DFT results

compound	system	functional	remark	result
bare (110) surface of NiAl	ordered monolayer of the sulfonic acid C4H10O3S (R-SO3H → RSO3* + ½ H2, R = butyl), 3.46 × 10¹⁴ molecules/cm², 2 per cell	BEEF-vdW on rev-vdW-DF2 geometries	this kind of calculation missed its lab check; such changes were mostly too negative	work function change upon coating -0.64 eV
Ru(EtCp)2 adsorbed on bare monoclinic HfO2(001)	molecular adsorption, coverage 0.95 nm⁻²	r²SCAN+rVV10	partly dissociated, with a bond stretched by over 18%; the surface is metastable, as it has a lower form; a bond of the surface opens	adsorbate net charge from Bader analysis 0.16 e; vacuum level shift upon adsorption -1.10 eV